{"formula": "amorphous MoO3 surface bearing 4.1 OH groups per square nanometer, a model of the native oxide on Mo metal", "case": "reaction [C4H9S]* + MoCl5 → Cl* + [C4H9S]MoCl4 at a full inhibitor layer of butanethiol (bound by BuSH + OH* → C4H9S* + H2O; 4.1 per nm²), less one molecule per cell,, lateral cell area: 1.46 nm²", "xc": "HSE06-D3(BJ)//r2SCAN+rVV10", "remark": "not checked against measurements; one patch of a glass that a learned potential made", "energy of the transition state with respect to the separated reactants [eV]": -0.34, "ΔE‡ (from the adsorbed state) [eV]": 0.78}
{"formula": "the reaction Ti(N(CH3)2)Cl* → TiCl* + N(CH3)2* on Al-terminated Al3Ti(110)", "xc": "harmonic transition-state theory on r2SCAN+rVV10//rev-vdW-DF2", "remark": "the same calculation in rev-vdW-DF2 missed its lab check on barriers; the program warned about an electronic state", "log10(k_rev/s⁻¹) at 300 °C, per site at unit coverages": 7.8}